ordered In0.5Al0.5S0.75Se0.25, freestanding sheet; r2SCAN; electron affinity χ 3.89 eV
Nb4AlB (space group P4/mcc); WC (remark: doubtful: it includes the strain energy of another functional's geometry); formation energy from the elements -0.37 eV atom⁻¹
ScHfZrZn3 (space group I4/mmm); PBEsol; DOS near EF (about ±0.4 eV) 0.715 states/eV per atom; excess enthalpy over a mechanical mixture of P4/mmm ScZr2Zn3 and P4/mmm ScHf2Zn3 0.106 meV/atom
YRh2Ga2 (space group P4/nmm), (100) surface, 8.4 Å film; PBEsol; specific surface energy 1.53 J/m^2
Sr8Ca (space group I4/mmm); HISS; DOS near EF (about ±0.2 eV) 1.074 states/eV per atom
Y3AsS2 (space group Immm); HISS; DOS near EF (about ±0.4 eV) 0.314 states/eV per atom
RaIrPtO6 (space group P312); mBEEF; calculated electronic band gap 0.00 eV
Fe3Ge (space group Pm-3m), Bi atom occupying a Fe lattice site, 4.17% Bi doping; PBEsol+DMFT; largest screened d-shell local moment in the paramagnetic phase 1.998 Bohr magnetons; largest instantaneous d-electron local moment 2.439 Bohr magnetons
YZrZn2 (space group Fm-3m), (1 1 0) facet, film thickness 9.6 Å; BEEF-vdW (remark: doubtful: it includes the strain energy of another functional's geometry); specific surface energy 1.31 J/m^2
Mg2In3 (space group R-3m); LDA; DOS near EF (about ±0.4 eV) 0.373 states/eV per atom
YCoGe2 (space group Cmcm); PET-OMat-S (machine-learned potential); average volume per atom 17.9 Å³ per atom
FrKCl2 (space group R-3m), (11-20) facet, film thickness 4.7 Å; HSE06; specific surface energy 0.15 J/m^2